Computed values

BP (F-43m) with S on 3.12% of the P sites (1.3×10²¹ cm⁻³), periodic array of neutral dopants, at the undoped r2SCAN lattice, no spin-orbit coupling by r2SCAN (remark: the same calculation in HSE06 missed its lab check) => optical effective mass of the undoped host in the rigid-band approximation at the same electron concentration 0.414 mₑ, unscreened plasma frequency ħω_p (rigid-band model of the undoped host, same electron density) 2.11 eV
InAlP2 (P-4m2) with Se on 6.25% of the P sites (1.4×10²¹ cm⁻³), ordered alloy, periodic array of neutral dopants, at the undoped r2SCAN lattice, no spin-orbit coupling by LAK on r2SCAN geometries (remark: the same calculation in HSE06 missed its lab check) => optical effective mass of the undoped host in the rigid-band approximation at the same electron concentration 0.489 mₑ, unscreened plasma frequency ħω_p (rigid-band model of the undoped host, same electron density) 1.96 eV
silicon-doped Ga2O3 in the α (R-3c) phase (Si on 6.25% of Ga sites, 2.6×10²¹ Si atoms per cm³), periodically doped with neutral impurities, r2SCAN cell parameters from before doping, excluding SOC by TASK on r2SCAN geometries (remark: the same calculation in HSE06 missed its lab check) => optical effective mass of the undoped host in the rigid-band approximation at the same electron concentration 0.539 mₑ, unscreened plasma frequency ħω_p (rigid-band model of the undoped host, same electron density) 2.57 eV
3C-SiC (F-43m) with Se on 3.12% of the C sites (1.5×10²¹ cm⁻³), periodic array of neutral dopants, at the undoped r2SCAN lattice, no spin-orbit coupling by TASK on r2SCAN geometries (remark: the same calculation in HSE06 missed its lab check) => optical effective mass of the undoped host in the rigid-band approximation at the same electron concentration 0.385 mₑ, unscreened plasma frequency ħω_p (rigid-band model of the undoped host, same electron density) 3.29 eV
SrTiO3 in the cubic Pm-3m structure with 3.7% of the Ti atoms replaced by Sb (6.2×10²⁰ cm⁻³), periodically doped with neutral impurities, r2SCAN cell parameters from before doping, excluding SOC by TASK on r2SCAN geometries (remark: the same calculation in HSE06 missed its lab check; forms that distort the whole host were lower) => optical effective mass of the undoped host in the rigid-band approximation at the same electron concentration 0.748 mₑ, unscreened plasma frequency ħω_p (rigid-band model of the undoped host, same electron density) 1.07 eV
4H-SiC (space group P6₃mc) with 1.56% of the C atoms replaced by Bi (7.6×10²⁰ cm⁻³), r2SCAN cell dimensions of the dopant-free crystal, periodic neutral dopants, h site 4-fold coordinated by Si, local point group 3m, spin-orbit effects excluded by HSE06 on r2SCAN geometries (remark: this method missed its lab check; another form is close in energy, and other methods may prefer it) => optical effective mass of the undoped host in the rigid-band approximation at the same electron concentration 0.412 mₑ, unscreened plasma frequency ħω_p (rigid-band model of the undoped host, same electron density) 1.59 eV
Mg-doped InAlP2 (P-4m2, 6.25% of Al sites substituted, 6.8×10²⁰ cm⁻³), ordered alloy supercell, periodic charge-neutral doping, pristine r2SCAN lattice constants, SOC not included by TASK on r2SCAN geometries (remark: the same calculation in HSE06 missed its lab check) => optical mass of the pristine host at the same hole density with compensating jellium 0.651 mₑ, unscreened free-carrier plasma energy of the dopant-free host under p-type jellium doping to the same carrier concentration 1.20 eV
2H-MoSe2 (P63/mmc) with a substitutional Ti_Mo density of 6.7×10²⁰ cm⁻³ (4.17% of the Mo sublattice), bulk layered structure, periodically repeated neutral impurities, r2SCAN+rVV10 lattice of the pure host, spin-orbit coupling not included by r2SCAN on r2SCAN+rVV10 geometries (remark: the same calculation in HSE06 missed its lab check) => plasma effective mass of holes (undoped host, rigid bands, same carrier density) 1.00 mₑ, unscreened ħω_p (undoped host, rigid bands, same hole concentration) 1.36 eV
BP (F-43m) at a substitutional Si doping level of 6.7×10²⁰ cm⁻³ (B-site dopant fraction x = 1.56%), periodically doped with neutral impurities, r2SCAN cell parameters from before doping, excluding SOC by r2SCAN (remark: the same calculation in HSE06 missed its lab check) => optical effective mass of the undoped host in the rigid-band approximation at the same electron concentration 0.376 mₑ, unscreened plasma frequency ħω_p (rigid-band model of the undoped host, same electron density) 1.57 eV
AlAs (F-43m) at a substitutional Te doping level of 3.4×10²⁰ cm⁻³ (As-site dopant fraction x = 1.56%), periodically doped with neutral impurities, r2SCAN cell parameters from before doping, excluding SOC by TASK on r2SCAN geometries (remark: the same calculation in HSE06 missed its lab check) => optical effective mass of the undoped host in the rigid-band approximation at the same electron concentration 0.361 mₑ, unscreened plasma frequency ħω_p (rigid-band model of the undoped host, same electron density) 1.14 eV
c-BN:Se (F-43m) with Se_N on 3.12% of N sites, 2.7×10²¹ cm⁻³, periodically doped with neutral impurities, r2SCAN cell parameters from before doping, excluding SOC by LAK on r2SCAN geometries (remark: the same calculation in HSE06 missed its lab check) => optical effective mass of the undoped host in the rigid-band approximation at the same electron concentration 0.450 mₑ, unscreened plasma frequency ħω_p (rigid-band model of the undoped host, same electron density) 2.85 eV
In-doped Si3Ge (P-4m2, 0.521% of Si sites substituted, 1.9×10²⁰ cm⁻³), ordered alloy, periodic neutral dopants, 2Si+2Ge neighbor site, undoped r2SCAN lattice parameters, site sym. mm2, w/o SOC by r2SCAN (remark: the same calculation in HSE06 missed its lab check; another form is close in energy, and other methods may prefer it) => plasma effective mass of holes (undoped host, rigid bands, same carrier density) 0.315 mₑ, unscreened ħω_p (undoped host, rigid bands, same hole concentration) 0.908 eV